Calculated properties

compound & system & method & remark & result \\
\hline
bare InP(110) & etch step *InBr + Br2(g) → *InBr-Br + Br (on 1 P), where Br is shared with In (Br2 splitting its Br-Br bond; once the site has reacted with 1 Br2), 1.47 nm² cell & ωB97M-V//r2SCAN+rVV10 & not checked against measurements; a higher saddle may lie on the way; a lower path may exist; the saddle covers only a later part of the step; the saddle covers only part of the step & backward reaction barrier 0.08 eV \\
an O vacancy near the interface of HfO2 on Ge(001) & 0.4 Å into the amorphous HfO2 from interface 1, the upper (001) face of Ge against HfO2, total charge +2, reaction: H in the O vacancy + H on a nearby anion → the vacancy + H2 & HISS & one path at one site in one model; the vacancy has moved by the end; not checked against measurements & activation energy for the reverse reaction, E$_{a}$,r 0.84 eV; reaction energy ΔE$_{r}$ (E$_{FS}$ − E$_{IS}$) 0.90 eV \\